Calculated properties

HSE06 on r2SCAN geometries gives an O atom (bonded to 1 In and 3 Zn at 1.97 to 2.11 Å) in amorphous In-Zn-O with In:Zn = 2:1 (defect-free, quenched sample 4) (remark: such values missed their lab check; a learned potential made the glass) a C_Q(¹⁷O) of 2.26 MHz.

LAK on r2SCAN geometries gives an O atom (bonded to 2 In and 2 Zn; 3.09 Å from the defect) at an O vacancy holding one H (charge -1; as H on metal; the missing O was bonded to 5 Zn; nearest metals Zn at 1.8 Å, Zn at 1.9 Å, Zn at 2.1 Å, Zn at 2.2 Å and Zn at 2.3 Å) in amorphous In-Zn-O with In:Zn = 1:2 (remark: such values missed their lab check; a learned potential made the glass; it may ionize in a larger cell; metals trap two of the electrons, and in HSE06 such forms are almost never as stable as charge +1) a C_Q(¹⁷O) of -1.87 MHz.

r²SCAN gives an O atom (bonded to 1 In, 1 Ga and 2 Zn; 3.78 Å from the defect) at an O vacancy with one H 2.2 Å away (charge -1; as H on metal; the missing O was bonded to 2 In and 1 Zn; the metals nearest to the vacant site are Zn at 1.7 Å, In at 2.0 Å, In at 2.4 Å, Zn at 2.9 Å and Ga at 3.5 Å) in a-InGaZnO (In:Ga:Zn = 2:1:2) (remark: such values missed their lab check; a learned potential made the glass; metals trap two of the electrons, and in HSE06 such forms are almost never as stable as charge +1) a C_Q(¹⁷O) of -3.11 MHz and an electric field gradient asymmetry parameter of 0.33.

HSE06 on r2SCAN geometries gives an O atom (bonded to 4 In at 2.12 to 2.31 Å) in a-InGaZnO (In:Ga:Zn = 10:1:1) (defect-free, quenched sample 5) (remark: such values missed their lab check; a learned potential made the glass) a C_Q(¹⁷O) of 2.55 MHz.

LAK on r2SCAN geometries predicts that an O atom (bonded to 4 In; 2.86 Å from the defect) at interstitial H (charge +1; as a hydroxyl; nearest metals In at 2.3 Å, In at 2.6 Å, In at 2.7 Å, In at 2.9 Å and In at 3.3 Å) in a-InGaZnO (In:Ga:Zn = 3:1:1) (remark: such values missed their lab check; a learned potential made the glass; includes a lasting rearrangement of the glass; the sign means little, as η is near 1) has a C_Q(¹⁷O) of 2.01 MHz.

r²SCAN gives an O atom (bonded to 1 In, 1 Ga and 1 Zn; 2.44 Å from the defect) at an O vacancy holding one H (charge -1; as H on metal; the missing O was bonded to 1 In, 1 Ga and 2 Zn; nearest metals Zn at 1.3 Å, Ga at 1.9 Å, Zn at 1.9 Å, In at 2.6 Å and Ga at 3.2 Å) in amorphous InGaZnO4 (cooled at 3 K/ps) (remark: such values missed their lab check; a learned potential made the glass; it may ionize in a larger cell; metals trap two of the electrons, and in HSE06 such forms are almost never as stable as charge +1) a C_Q(¹⁷O) of 4.18 MHz and an electric field gradient asymmetry parameter of 0.73.

HSE06 on r2SCAN geometries gives an O atom (bonded to 2 In, 1 Ga and 1 Zn; 3.38 Å from the defect) at an O vacancy (charge +2; the missing O was bonded to 2 In and 2 Zn; nearest metals Zn at 1.8 Å, In at 2.3 Å, In at 2.3 Å, Zn at 2.8 Å and Ga at 3.3 Å) in a-InGaZnO (In:Ga:Zn = 1:1:2) (remark: such values missed their lab check; a learned potential made the glass) a C_Q(¹⁷O) of -2.32 MHz.

r²SCAN predicts that an O atom (bonded to 3 Ga at 1.82 to 1.99 Å) in amorphous In-Ga oxide (In:Ga = 1:2) (defect-free, quenched sample 4) (remark: such values missed their lab check; a learned potential made the glass) has a C_Q(¹⁷O) of 5.37 MHz and an electric field gradient asymmetry parameter of 0.52.

HSE06 on r2SCAN geometries predicts that an O atom (bonded to 4 In at 2.08 to 2.39 Å) in amorphous In-Zn oxide (In:Zn = 5:1) (defect-free, quenched sample 3) (remark: such values missed their lab check; a learned potential made the glass) has a C_Q(¹⁷O) of -1.66 MHz.

HSE06 on r2SCAN geometries predicts that an O atom (bonded to 1 In and 2 Ga at 1.86 to 2.12 Å) in a-InGaZnO (In:Ga:Zn = 2:3:1) (defect-free, quenched sample 6) (remark: such values missed their lab check; a learned potential made the glass) has a C_Q(¹⁷O) of 3.24 MHz.

HSE06 on r2SCAN geometries predicts that an O atom (bonded to 2 Ga and 1 Zn; 3.22 Å from the defect) at an O vacancy (charge 0; the missing O was bonded to 1 In, 1 Ga and 1 Zn; nearest metals Zn at 1.5 Å, Ga at 1.7 Å, In at 2.5 Å, In at 3.1 Å and Ga at 3.4 Å) in a-InGaZnO (In:Ga:Zn = 3:2:1) (remark: such values missed their lab check; a learned potential made the glass) has a C_Q(¹⁷O) of 4.38 MHz.

LAK on r2SCAN geometries gives an O atom (bonded to 2 Ga and 1 Zn; 1.69 Å from the defect) at an O vacancy (charge +2; the missing O was bonded to 2 Ga and 1 Zn; nearest metals Ga at 2.0 Å, Ga at 2.4 Å, Zn at 2.9 Å, Ga at 3.0 Å and Zn at 3.7 Å) in amorphous Ga-Zn-O with Ga:Zn = 2:1 (remark: such values missed their lab check; a learned potential made the glass; includes a lasting rearrangement of the glass) a C_Q(¹⁷O) of -6.14 MHz.